First-principles data

At the rev-vdW-DF2 level, the reaction MoH2Cp2* → MoHCp2* + H* on Mo(110) precovered with 6.8 O per nm² (periodic surface cell of 1.75 square nanometres) shows a ν_imag of the transition state (magnitude, slab frozen) of 318 1/cm, a q_Bader(ads) at the TS of -1.33 e and a ZPE(TS) − ZPE(reactant state) of -0.06 eV.